Computed values

When rhenium substituting for vanadium (Re_V) in D022 VAl3 in I4/mmm, tetragonal (1 in every 9 substituted) is calculated with vdW-DF2, the electronic density of states near the Fermi level (within about 0.4 eV) is 0.396 states/eV per atom. When tetragonal Ti5Ga11 in P4mm, tetragonal is calculated with DFT (LDA), the electronic density of states near the Fermi level (within about 0.4 eV) is 0.424 states/eV per atom. We ran DFT (LDA) on monoclinic Au8Cu4Bi in C2/m, monoclinic and found that its electronic density of states near the Fermi level (within about 0.4 eV) is 0.359 states/eV per atom. We ran HSEsol on a neutral hafnium vacancy defect (Vac_Hf) (site 2 of 3) in monoclinic Hf3Nb4C2N5 in Cm, monoclinic (supercell of 42 atoms) and found that its electronic density of states near the Fermi level (within about 0.4 eV) is 0.241 states/eV per atom.